First-principles data

ωB97X-D3(BJ) gives gaseous AuMe2(PMe3) (name: dimethyl(trimethylphosphine)gold) a shortest center-to-ligand Au-C distance of 2.079 Å, a longest centre–ligand distance r_max(Au–C) of 2.243 Å, a distance between the gold and phosphorus atoms of 2.312 Å, a θ(C–Au–C) of 93 degrees, a smallest C–Au–P bond angle of 94 degrees and a largest C–Au–P bond angle of 173 degrees.